Computed values

cleavage of nitrogen from surface-bound HCN, with CH and N both staying adsorbed, on CoSi2(111) terminated by silicon / RPBE//rev-vdW-DF2 / forward activation barrier from the adsorbed reactant: 1.98 eV / ETS − E(gas-phase reactant): 1.27 eV